DFT results

Crystal; Case; Method; Remark; Result
regular Si–N bond near the nitrided SiO2/Si(001) interface; 0.0 Å into the amorphous SiO2 from interface 2, total charge 0, reaction: Si-N + H2 → Si-H + H-N; r²SCAN; "one path at one site in one model; only H's modes are counted; not checked against measurements"; "zero-point energy contribution to the forward reaction barrier for hydrogen (¹H) -0.003 eV; ZPE(TS) − ZPE(initial state), D isotope -0.002 eV; zero-point energy correction to the reverse barrier for hydrogen -0.129 eV; ΔZPE‡_rev (D) -0.091 eV; ZPE(final state) − ZPE(initial state), H isotope 0.126 eV; zero-point energy correction to the reaction energy, with deuterium 0.089 eV"
an O vacancy near the interface of SiO2 on the polar faces of 4H-SiC; 5.2 Å into the amorphous SiO2 from interface 1, the Si face, (0001), of 4H-SiC against SiO2, total charge 0, reaction: Si-Si + a free H atom → Si• + H-Si, or a bridge of H; r²SCAN; "one path at one site in one model; the start is hardly a minimum; more than one step, with one saddle converged; only H's modes are counted; not checked against measurements"; "zero-point energy contribution to the forward reaction barrier for hydrogen (¹H) -0.001 eV; ZPE(TS) − ZPE(initial state), D isotope 0.000 eV; zero-point energy correction to the reverse barrier for hydrogen -0.203 eV; ΔZPE‡_rev (D) -0.143 eV; ZPE(final state) − ZPE(initial state), H isotope 0.202 eV; zero-point energy correction to the reaction energy, with deuterium 0.143 eV"
surface reaction Ta(CH3)2(NH)Cl2(ads) + H(ads) → Ta(CH3)(NH)Cl2(ads) + CH4(ads) on N-terminated ε-TaN(10-11); -; rev-vdW-DF2; "a lower path, on which other bonds change too, may exist; the barrier may be far too high, as the path may not begin at the reactant's lowest pose"; ZPE correction to the forward barrier -0.03 eV
As dangling bond with one As, one Ga and one In back-bond near the Al2O3/As-terminated In0.5Ga0.5As(001) interface; 1.4 Å into the In0.5Ga0.5As from interface 2, the lower As-terminated (001) face of In0.5Ga0.5As against Al2O3, total charge 0, reaction: among the atoms of As-H + HF, a step that breaks As-H, As-H and Al-F and forms As-F and H-H; r²SCAN; "one path at one site in one model; a more direct path may be much lower; the end is hardly a minimum; more than one step, with one saddle converged; only H's modes are counted, with one too many at the saddle; not checked against measurements"; "zero-point energy contribution to the forward reaction barrier for hydrogen (¹H) -0.044 eV; ZPE(TS) − ZPE(initial state), D isotope -0.031 eV; zero-point energy correction to the reverse barrier for hydrogen 0.000 eV; ΔZPE‡_rev (D) 0.000 eV; ZPE(final state) − ZPE(initial state), H isotope -0.044 eV; zero-point energy correction to the reaction energy, with deuterium -0.031 eV"
V_O near the SiO2/GaN interface on the polar faces of GaN; 1.2 Å into the amorphous SiO2 from interface 1, the Ga face, (0001), of GaN against SiO2, total charge +2, reaction: H in the O vacancy + H on a nearby anion → the vacancy + H2; r²SCAN; "one path at one site in one model; an end point may not be fully relaxed; only H's modes are counted, with one too many at the saddle; not checked against measurements"; "zero-point energy contribution to the forward reaction barrier for hydrogen (¹H) -0.076 eV; ZPE(TS) − ZPE(initial state), D isotope -0.054 eV; zero-point energy correction to the reverse barrier for hydrogen 0.077 eV; ΔZPE‡_rev (D) 0.054 eV; ZPE(final state) − ZPE(initial state), H isotope -0.153 eV; zero-point energy correction to the reaction energy, with deuterium -0.108 eV"
vacant O site near the interface of La-doped HfO2/SiO2 on Si(001); 1.8 Å into the amorphous HfO2 from interface 2, the first interface of SiO2 with HfO2, total charge 0, reaction: among the atoms of the O vacancy + H2, a step that breaks La-H, Hf-H and Hf-H and forms La-H, Hf-H and Hf-H; r²SCAN; "one path at one site in one model; a more direct path may be much lower; only H's modes are counted; not checked against measurements"; "zero-point energy contribution to the forward reaction barrier for hydrogen (¹H) -0.030 eV; ZPE(TS) − ZPE(initial state), D isotope -0.021 eV; zero-point energy correction to the reverse barrier for hydrogen -0.030 eV; ΔZPE‡_rev (D) -0.021 eV; ZPE(final state) − ZPE(initial state), H isotope 0.000 eV; zero-point energy correction to the reaction energy, with deuterium 0.000 eV"
elementary step *SiH2I2 → *SiHI2 + *H on the Ni/Si-terminated (010) facet of NiSi in the cell setting with b < a < c; -; rev-vdW-DF2; the barrier may be far too high, as the path may not begin at the reactant's lowest pose; ZPE correction to the forward barrier -0.08 eV
SiO2 on Si0.5Ge0.5(001) with the in-plane lattice parameter of the Si0.5Ge0.5 fixed to that of Si; Si dangling bond (backed by two Si and one Ge, a model of the Pb1 centre) near the interface, 1.0 Å into the Si0.5Ge0.5 from interface 1, total charge 0, reaction: Si-H → bare Si + H on a nearby anion; r²SCAN; "one path at one site in one model; only H's modes are counted, with one too many at the saddle; the same calculation in HSE06 missed its lab check"; "zero-point energy contribution to the forward reaction barrier for hydrogen (¹H) 0.063 eV; ZPE(TS) − ZPE(initial state), D isotope 0.044 eV; zero-point energy correction to the reverse barrier for hydrogen -0.032 eV; ΔZPE‡_rev (D) -0.023 eV; ZPE(final state) − ZPE(initial state), H isotope 0.094 eV; zero-point energy correction to the reaction energy, with deuterium 0.067 eV"
Si dangling bond bonded to two Si atoms and one Ge atom near the interface of a HfO2/SiO2 gate stack on strained Si0.75Ge0.25(001), Si0.75Ge0.25 at the in-plane lattice constant of Si; 0.4 Å into the Si0.75Ge0.25 from interface 1, the upper (001) face of Si0.75Ge0.25 against SiO2, total charge 0, reaction: Si• + HCl → Si-Cl + H; r²SCAN; "one path at one site in one model; the released atom ends up bonded, not free; an end point may not be fully relaxed; only H's modes are counted, with one too many at the saddle; not checked against measurements"; "zero-point energy contribution to the forward reaction barrier for hydrogen (¹H) -0.104 eV; ZPE(TS) − ZPE(initial state), D isotope -0.073 eV; zero-point energy correction to the reverse barrier for hydrogen -0.068 eV; ΔZPE‡_rev (D) -0.048 eV; ZPE(final state) − ZPE(initial state), H isotope -0.036 eV; zero-point energy correction to the reaction energy, with deuterium -0.025 eV"
oxygen vacancy near the a-Hf0.5Zr0.5O2/a-SiO2 interface; 1.9 Å into the amorphous Hf0.5Zr0.5O2 from interface 1, total charge +1, reaction: H in the O vacancy → the vacancy + H on a nearby anion; r²SCAN; "one path at one site in one model; the products have a lower arrangement; only H's modes are counted; not checked against measurements"; "zero-point energy contribution to the forward reaction barrier for hydrogen (¹H) -0.062 eV; ZPE(TS) − ZPE(initial state), D isotope -0.044 eV; zero-point energy correction to the reverse barrier for hydrogen -0.183 eV; ΔZPE‡_rev (D) -0.129 eV; ZPE(final state) − ZPE(initial state), H isotope 0.121 eV; zero-point energy correction to the reaction energy, with deuterium 0.085 eV"
a Si dangling bond (backed by three N) near the interface of Si3N4 on the polar faces of Al0.25Ga0.75N; 1.0 Å into the amorphous Si3N4 from interface 2, the N face, (000-1), of Al0.25Ga0.75N against Si3N4, total charge 0, reaction: Si-H + H′2 → Si-H′ + HH′; r²SCAN; "one path at one site in one model; only H's modes are counted; not checked against measurements"; "zero-point energy contribution to the forward reaction barrier for hydrogen (¹H) -0.066 eV; ZPE(TS) − ZPE(initial state), D isotope -0.047 eV; zero-point energy correction to the reverse barrier for hydrogen -0.031 eV; ΔZPE‡_rev (D) -0.022 eV; ZPE(final state) − ZPE(initial state), H isotope -0.035 eV; zero-point energy correction to the reaction energy, with deuterium -0.025 eV"
a regular Si-O bond near the interface of amorphous Y2O3 on amorphous SiO2; 0.7 Å into the amorphous SiO2 from interface 1, total charge 0, reaction: among the atoms of Si-O + a free H atom, a step that breaks Y-O, Y-O and Si-O and forms Y-O, Y-O, Y-O and O-H; r²SCAN; "one path at one site in one model; a more direct path may be much lower; an end point may not be fully relaxed; may include a change elsewhere in the stack; only H's modes are counted; not checked against measurements"; "zero-point energy contribution to the forward reaction barrier for hydrogen (¹H) -0.003 eV; ZPE(TS) − ZPE(initial state), D isotope -0.002 eV; zero-point energy correction to the reverse barrier for hydrogen -0.236 eV; ΔZPE‡_rev (D) -0.167 eV; ZPE(final state) − ZPE(initial state), H isotope 0.233 eV; zero-point energy correction to the reaction energy, with deuterium 0.165 eV"
SiO2 on Si0.75Ge0.25(001) with the in-plane lattice parameter of the Si0.75Ge0.25 fixed to that of Si; Si dangling bond (backed by two Si and one Ge, a centre of the Pb family) near the interface, 0.9 Å into the Si0.75Ge0.25 from interface 1, total charge 0, reaction: Si-F + H2O → Si-OH + HF; r²SCAN; "one path at one site in one model; the reactants have a lower arrangement; only H's modes are counted, with one too many at the saddle; not checked against measurements"; "zero-point energy contribution to the forward reaction barrier for hydrogen (¹H) -0.093 eV; ZPE(TS) − ZPE(initial state), D isotope -0.066 eV; zero-point energy correction to the reverse barrier for hydrogen -0.068 eV; ΔZPE‡_rev (D) -0.048 eV; ZPE(final state) − ZPE(initial state), H isotope -0.026 eV; zero-point energy correction to the reaction energy, with deuterium -0.018 eV"
threefold-coordinated Ge atom bonded to two Ge and one O, close to the GeO2/Ge(001) interface; 0.9 Å into the Ge from interface 1, total charge 0, reaction: Ge• + NH3 → Ge-NH2 + H; r²SCAN; "one path at one site in one model; the bonds that change differ from those named; the released atom ends up bonded, not free; only H's modes are counted; not checked against measurements"; "zero-point energy contribution to the forward reaction barrier for hydrogen (¹H) -0.199 eV; ZPE(TS) − ZPE(initial state), D isotope -0.141 eV; zero-point energy correction to the reverse barrier for hydrogen -0.065 eV; ΔZPE‡_rev (D) -0.046 eV; ZPE(final state) − ZPE(initial state), H isotope -0.134 eV; zero-point energy correction to the reaction energy, with deuterium -0.095 eV"
oxygen vacancy near the a-La2O3/a-SiO2 interface; 6.1 Å into the amorphous La2O3 from interface 1, total charge 0, reaction: among the atoms of the O vacancy + H2, a step that breaks La-O, La-O, La-O, La-H, La-H, La-H and La-O and forms La-O, La-O, La-H, La-O, La-H, La-O and La-H; r²SCAN; "one path at one site in one model; a more direct path may be much lower; a lower spin state wasn't relaxed; only H's modes are counted; not checked against measurements"; "zero-point energy contribution to the forward reaction barrier for hydrogen (¹H) 0.101 eV; ZPE(TS) − ZPE(initial state), D isotope 0.071 eV; zero-point energy correction to the reverse barrier for hydrogen 0.084 eV; ΔZPE‡_rev (D) 0.060 eV; ZPE(final state) − ZPE(initial state), H isotope 0.017 eV; zero-point energy correction to the reaction energy, with deuterium 0.012 eV"
Si dangling bond back-bonded to three Si atoms near the HfO2/Si(001) interface; 0.6 Å into the Si from interface 1, the upper (001) face of Si against HfO2, total charge 0, reaction: Si-H + HF → Si-F + H2; r²SCAN; "one path at one site in one model; only H's modes are counted, with one too many at the saddle; not checked against measurements"; "zero-point energy contribution to the forward reaction barrier for hydrogen (¹H) -0.079 eV; ZPE(TS) − ZPE(initial state), D isotope -0.056 eV; zero-point energy correction to the reverse barrier for hydrogen 0.000 eV; ΔZPE‡_rev (D) 0.000 eV; ZPE(final state) − ZPE(initial state), H isotope -0.080 eV; zero-point energy correction to the reaction energy, with deuterium -0.056 eV"